Cr2O3 (R-3c), +1% biaxial strain in the (0001) plane, other dimensions held
functional: PET-OMat-S (machine-learned potential)
strain energy Es: 2.973 meV atom⁻¹
average in-plane stress (tensile positive): 4.542 GPa

cubic PtV6Si (Pm-3, No. 200), ε_biax = -2.25% in the (001) plane
functional: DFT (PBE)
remark: doubtful
strain energy Es: 17.67 meV atom⁻¹

O3-ScNaO2, ε_[0001] = +2.4%, uniaxial
functional: DFT (PBE)
strain energy Es: 3.187 meV atom⁻¹
uniaxial stress (+ tensile, − compressive): 3.766 GPa

trigonal Zr2HfN3 (P-3m1, No. 164), +2.25% [0001] uniaxial strain, lateral dimensions fixed
functional: CHGNet 0.3.0 (machine-learned potential)
strain energy Es: 5.187 meV atom⁻¹
uniaxial stress (+ tensile, − compressive): 6.070 GPa

monoclinic ordered Sb2Se0.5Te2.5 (C2/m, No. 12), ε_[100] = -1.5%, uniaxial
functional: PW91
strain energy Es: 0.434 meV atom⁻¹
uniaxial stress (+ tensile, − compressive): -0.410 GPa

orthorhombic Sn2Ag3Ni3 (Pmm2, No. 25), ε_[001] = -1.6%, uniaxial
functional: MACE-MPA-0 (machine-learned potential)
strain energy Es: 0.516 meV atom⁻¹
uniaxial stress (+ tensile, − compressive): -0.649 GPa

příbramite (CuSbSe2) (Pnma), -3% biaxial strain in the (010) plane
functional: DFT (PBE)
strain energy Es: 10.59 meV atom⁻¹
average in-plane stress (tensile positive): -2.331 GPa

2H-WSSe (P6_3mc, No. 186), [1-100], [11-20] shear strain component = +3%
functional: GFN1-xTB (tight binding)
strain energy Es: 4.141 meV atom⁻¹
σ_shear: 2.494 GPa

tetragonal Ga2CuAgSe4 (I-4, No. 82), ε_biax = +1% in the (001) plane
functional: PET-MAD-S 1.6 (machine-learned potential)
strain energy Es: 0.875 meV atom⁻¹
average in-plane stress (tensile positive): 0.602 GPa

GeSnS2Se2, atomically thin sheet, +2.4% uniaxial strain along the shortest lattice vector, other dimensions fixed
functional: PET-OMAD-S (machine-learned potential)
strain energy Es: 4.280 meV atom⁻¹
uniaxial stress (tension positive): 1.475 N/m

Nb4C3Si MAX phase, ε_[0001] = -3%, uniaxial
functional: SevenNet-0 (machine-learned potential)
strain energy Es: 6.653 meV atom⁻¹
uniaxial stress (+ tensile, − compressive): -5.823 GPa

zincblende germanium carbide (F-43m, No. 216), ε_[111] = +2.4%, uniaxial
functional: DFT (PBE)
strain energy Es: 8.572 meV atom⁻¹
uniaxial stress (+ tensile, − compressive): 9.242 GPa